{"formula": "karelianite (V2O3)", "xc": "r2SCAN", "N(E) within ~0.2 eV of EF [states/eV per atom]": 0.548, "highest spin magnetic moment among all atomic sites [μ_B]": 1.316, "expt.": "ordered moment = 1.2 μB (for V)"}